| Crystal | System | Method | Remark | Total energy relative to the perovskite end members (0.5 BaTiO3 + 0.5 KNbO3) [meV per formula unit] |
|---|---|---|---|---|
| BaTiO3 perovskite, 4 Ba replaced by K and 4 Ti replaced by Nb, 8 formula units | quasi-random site occupation (one cell), zero-stress geometry | r2SCAN+rVV10 | not checked against measurements | 59.8 |